Formula, System, Theory, Remark, Si···O separation of the attacked centre and the guest molecule's O [Å]
amorphous hydrogenated silicon nitride (SiN:H) with 20 atomic percent hydrogen (simulation cell Si₄₄N₆₂H₂₆), "reaction Si-H + H2O → Si-OH + H2 of one molecule with one Si-H bond, at one 1.48 Å bond picked as typical, with the attacked Si bonded to H at 1.48, N at 1.73, N at 1.74 and N at 1.81 Å, and the leaving H to 1 Si, in the product", r2SCAN+rVV10, the glass is a bond-switching model, 1.66